When gaseous WCl5(NMe3) (name: pentachloro(trimethylamine)tungsten) is calculated with ωB97X-D3(BJ), the q$_{Hirshfeld}$(W) is 0.49 e, the lowest Cl Hirshfeld atomic charge is -0.18 e, the most positive stockholder (Hirshfeld) charge of any Cl atom is -0.10 e, the net Hirshfeld charge on the coordinated trimethylamine is 0.21 e, the spin population (Hirshfeld) of the tungsten atom is 0.76 and the minimum Cl atomic spin population (Hirshfeld) is -0.01.
We ran ωB97X-D3(BJ) on gaseous W(CO)4(NMe3) (name: tetracarbonyl(trimethylamine)tungsten) and found that its q$_{Hirshfeld}$(W) is 0.11 e, its lowest net charge of one carbonyl ligand from Hirshfeld population analysis is -0.15 e, its highest q$_{Hirshfeld}$ among the carbonyl ligands is -0.07 e and its net Hirshfeld charge on the coordinated trimethylamine is 0.32 e.